pyrochlore Dy2Ti2O7(3 3 1) | DFT (r2SCAN) | surface energy 1.24 J/m²